orthorhombic FeHf6Pt2 (Amm2) / DFT (r2SCAN) / reflectivity at 450 nm: 53 % / reflectivity at 550 nm: 52 % / reflectivity at 633 nm: 54 % / reflectivity at 650 nm: 54 %
tetragonal AlAu2BaGa (P4/nmm) / DFT (r2SCAN) / reflectivity at 450 nm: 64 % / reflectivity at 550 nm: 70 % / reflectivity at 633 nm: 73 % / reflectivity at 650 nm: 72 %
trigonal Hf3P2Sb2Zr (P3m1) / DFT (r2SCAN) / reflectivity at 450 nm: 42 % / reflectivity at 550 nm: 43 % / reflectivity at 633 nm: 44 % / reflectivity at 650 nm: 46 %
cubic Ag2ErIn (Fm-3m) / DFT (r2SCAN) / reflectivity at 450 nm: 52 % / reflectivity at 550 nm: 62 % / reflectivity at 633 nm: 56 % / reflectivity at 650 nm: 56 %